First-principles data

Formula, Symmetry, Functional, Maximum atom-resolved spin moment [Bohr magnetons]
Cs2CuMnI6, I4/mmm, LDA+U, 4.306